Computed values

According to SOGGA11, SrNb2Si2C in P4/mmm, #123 (remark: without LO-TO splitting) has a highest optical phonon frequency at Γ of 559 cm^-1.